HSE06 at r²SCAN's lattice gives the P_Si–P_Si center in beta-Si₃N₄ (defect charge -2, C1 point symmetry) (remark: further local modes may be missing) a shortest P–N bond length at the defect of 1.531 Å.
RPBE at r²SCAN's lattice predicts that the N_O–P_Si center in low quartz (SiO₂) (defect charge 0, C1 point symmetry) has a length of the defect's P-N bond of 1.532 Å.